Computed values

crystal & space group & theory & remark & excess enthalpy over a mechanical mixture of P3m1 GaAlP$_2$ and P3m1 GaAlSb$_2$ [meV per atom] \\
\hline
Al2 Ga2 P1 Sb3 & P3m1 & LDA & doubtful: it includes the strain energy of another functional's geometry & 39.60 \\
Al2 Ga2 P3 Sb1 & P3m1 & PET-OMAD-S (machine-learned potential) & doubtful: the cell and its end members may not have kept one structure & 65.46 \\